Simulation summary

1. VO<sub>2</sub>F in P4/mmm, with the lattice vectors of NbO<sub>2</sub>F: LDA (VWN) N(E) within ~0.2 eV of E<sub>F</sub> 0.392 states/eV per atom, average Fermi velocity 2.635 10⁵ m/s, maximum spin magnetic moment on a single atom 0.000 μB
2. CaHgBiF in P4/nmm: DFT-r2SCAN cell volume per atom 23.2 Å^3/atom
3. AgCuAl in C2/m, (001) in-plane biaxial strain of -1.5%: DFT-r2SCAN cell volume per atom 14.4 Å^3/atom
4. TlInGeCl3I3 in R3m, No. 160: rev-vdW-DF2 lattice parameter a 7.598 angstrom, lattice parameter c 17.47 angstrom, crystallographic density D<sub>x</sub> 5.012 g/cm^3, mean nearest-neighbor separation 2.718 angstrom, minimum distance from Ge to its nearest neighbors 2.333 angstrom, longest center-to-vertex distance in the Ge coordination polyhedron 2.333 angstrom
5. h-BN in P6<sub>3</sub>/mmc, -3% axial strain in the [1-100] direction: vdW-DF-C09 strain energy 21.98 meV per atom, axial stress under uniaxial loading (tensile positive) -27.41 GPa
6. Sc<sub>3</sub>AlN in Pm-3m, with the lattice vectors of Sc<sub>3</sub>InN: DFT (LDA) B<sub>0</sub> 109 GPa
7. Cd<sub>3</sub>SeTe<sub>2</sub> in P3m1, -2.4% axial strain in the [0001] direction: DFT-PBEsol strain energy 3.004 meV per atom, axial stress under uniaxial loading (tensile positive) -1.167 GPa
8. Cd3MgS4 in Cmmm: PET-OMat-S (machine-learned potential) cell volume per atom 20.2 Å^3/atom